Calculated properties

Calculations on VFe3O6 (#12) with r²SCAN+U yield a maximum local moment m_max of 3.96 μ_B, a saturation magnetization of 0.21 T and an energy of the lowest non-ferromagnetic order relative to the ferromagnetic state of -142.2 meV per magnetic atom.

Calculations on ZrCo2NiB2 (Cmmm) with DFT-r2SCAN (remark: the magnetic order is undecided) yield a maximum local moment m_max of 0.11 μ_B, a saturation magnetization of 0.06 T, a spin polarization ratio at the Fermi energy (absolute value) of 17 % and an energy of the lowest non-ferromagnetic order relative to the ferromagnetic state of 1 meV per magnetic atom.

Calculations on Eu2AsI (#166) with r²SCAN+rVV10 yield a maximum local moment m_max of 6.83 μ_B, a saturation magnetization of 1.26 T, a spin polarization ratio at the Fermi energy (absolute value) of 100 % and an energy of the lowest non-ferromagnetic order relative to the ferromagnetic state of 5 meV per magnetic atom.

Calculations on MoRbCl3 (#15) with r²SCAN+U+rVV10 yield a maximum local moment m_max of 2.74 μ_B, a saturation magnetization of 0.00 T and an energy of the lowest non-ferromagnetic order relative to the ferromagnetic state of -55 meV per magnetic atom.

Calculations on TlBe2Ni4Mn3 (#139) with r²SCAN+rVV10 yield a maximum local moment m_max of 3.73 μ_B, a saturation magnetization of 0.00 T, a spin polarization ratio at the Fermi energy (absolute value) of 0.0 % and an energy of the lowest non-ferromagnetic order relative to the ferromagnetic state of -157.3 meV per magnetic atom.

With DFT-r2SCAN, we obtain for Mn2Fe2B (Pbcm) (remark: the magnetic order is undecided) a maximum local moment m_max of 3.48 μ_B, a saturation magnetization of 0.00 T, a spin polarization ratio at the Fermi energy (absolute value) of 0.0 % and an energy of the lowest non-ferromagnetic order relative to the ferromagnetic state of -13.4 meV per magnetic atom.

With r²SCAN+U, we obtain for FeKRb2F5 (#113) a maximum local moment m_max of 3.45 μ_B, a saturation magnetization of 0.00 T and an energy of the lowest non-ferromagnetic order relative to the ferromagnetic state of -27 meV per magnetic atom.

Calculations on MnCoSi2N4 (#4) with DFT-r2SCAN yield a maximum local moment m_max of 3.81 μ_B, a saturation magnetization of 0.00 T and an energy of the lowest non-ferromagnetic order relative to the ferromagnetic state of -207 meV per magnetic atom.

With DFT-HSE06, we obtain for Fe4Rb13O17 (#1) a maximum local moment m_max of 2.25 μ_B, a saturation magnetization of 0.08 T and an energy of the lowest non-ferromagnetic order relative to the ferromagnetic state of -3 meV per magnetic atom.

With r²SCAN+U, we obtain for Mn2AlOsO6 (P21/c) a maximum local moment m_max of 4.14 μ_B, a saturation magnetization of 0.82 T and an energy of the lowest non-ferromagnetic order relative to the ferromagnetic state of -115 meV per magnetic atom.

With DFT-r2SCAN, we obtain for Rb2CoMnSe4 (C2) a maximum local moment m_max of 3.50 μ_B, a saturation magnetization of 0.00 T and an energy of the lowest non-ferromagnetic order relative to the ferromagnetic state of -243 meV per magnetic atom.

With r²SCAN+U, we obtain for FeCoNiO4 (#8) a maximum local moment m_max of 3.94 μ_B, a saturation magnetization of 0.32 T and an energy of the lowest non-ferromagnetic order relative to the ferromagnetic state of -92 meV per magnetic atom.

With DFT-PBE, we obtain for Mn6Na5Sb4P2 (#139) a maximum local moment m_max of 3.47 μ_B, a saturation magnetization of 0.00 T, a spin polarization ratio at the Fermi energy (absolute value) of 0.0 % and an energy of the lowest non-ferromagnetic order relative to the ferromagnetic state of -273 meV per magnetic atom.

Calculations on GdCsGeS4 (#4) with r²SCAN+rVV10 yield a maximum local moment m_max of 6.98 μ_B, a saturation magnetization of 0.00 T and an energy of the lowest non-ferromagnetic order relative to the ferromagnetic state of 0.0 meV per magnetic atom.

Calculations on Cu2Sb-type ZnMnSb (#129) with DFT-r2SCAN yield a maximum local moment m_max of 3.76 μ_B, a saturation magnetization of 0.00 T, a spin polarization ratio at the Fermi energy (absolute value) of 0.0 % and an energy of the lowest non-ferromagnetic order relative to the ferromagnetic state of -64.4 meV per magnetic atom.

With DFT-r2SCAN, we obtain for GaFeMnGe2 (#156) a maximum local moment m_max of 3.01 μ_B, a saturation magnetization of 0.00 T, a spin polarization ratio at the Fermi energy (absolute value) of 0.0 % and an energy of the lowest non-ferromagnetic order relative to the ferromagnetic state of -65 meV per magnetic atom.